[ωB97M-V/C-PCM//B3LYP-D4] Si–Si cleavage step involving two HF molecules in aqueous silicon etching (cluster model Si(SiH3)2(OH)-SiH3), 1 M pre-complexed etchant, +3 explicit H2O, associative route, alternative to the lowest route found (remark: this method missed its lab check): Gibbs energy of activation at 25 °C taken as the largest increase from the reactants or any preceding minimum = 122.1 kJ mol⁻¹
[LAK on r²SCAN geometries] a-In-Zn-O (cation ratio In:Zn = 1:1), H atom (neighbours In at 1.85 Å (which has 4 O), Zn at 1.86 Å (4 O); nearest O at 2.72 and 2.80 Å) at an O vacancy holding two H (charge +2; as one H on metal and a hydroxyl; the missing O was bonded to 2 In and 1 Zn; nearest metals Zn at 1.9 Å, In at 2.0 Å, In at 2.3 Å, In at 3.2 Å and In at 3.4 Å) (remark: such values missed their lab check, which had only other elements; a learned potential made the glass): electric quadrupole coupling constant C_Q of the ²H nucleus = 0.051 MHz, η (EFG) = 0.48
[HSE06 on r²SCAN geometries] AlN (aluminum nitride) (space group No. 186), ordered alloy with Ge on 1 of 8 Al sites, wurtzite, charge-neutral Al7GeN8 supercell, space group P3m1, (10-10)[-12-10] shear, other stress components relaxed (remark: not checked against measurements; earlier instabilities weren't tested): theoretical shear strength estimated at the r2SCAN peak-stress strain = 17.1 GPa
[ωB97M-V/SMD//B3LYP-D4] oxidation of the Si–Ge bond in Si(OSiH3)3-GeH3 (a cluster model of native-oxide-covered SiGe) by aqueous peracetic acid, 3 more waters included explicitly, 1 mol dm⁻³ etchant, oxidation proceeds stepwise (remark: this method missed its lab check): free energy of the pre-reaction complex with respect to the isolated reactants at 25 °C = 25.0 kJ mol⁻¹, Gibbs free energy change for forming the intermediate adduct from the separated reactants at 25 °C = 75.0 kJ mol⁻¹, Gibbs energy of the second transition state relative to the separated reactants (Ge-O forms, Si-Ge breaks, O-O breaks and 2 H transfers, 25 °C) = 86.4 kJ/mol, Gibbs free energy of the product complex relative to the separated reactants at 25 °C = -455.8 kJ mol⁻¹
[PBE0-D3(BJ)//ωB97X-D3(BJ)] the gas-phase dissociation RuOCl2 → RuOCl + Cl (remark: not checked against measurements; a ground state's spin is unsure): bond dissociation energy D_0 = 3.46 eV
[rev-vdW-DF2] MoOCl4 (space group P-1) (remark: not checked against measurements; has imaginary modes): formation energy (from solid Mo and O₂ gas and Cl₂ gas) = -1.23 eV atom⁻¹
[ωB97M-V//ωB97X-D3(BJ)] gaseous BiMe, name: methylbismuth (remark: not checked against measurements): vertical IE = 7.45 eV, VEA = 0.99 eV, adiabatic electron affinity = 1.07 eV, vertical electron detachment energy of the anion = 1.05 eV
[r²SCAN+rVV10] Hf(NMe2)4 adsorbed on bare TiN(100), adsorbed as the whole molecule, 0.86 per square nanometre (remark: this method missed its lab check): electronic adsorption energy ΔE_ads, exothermic negative = -3.03 eV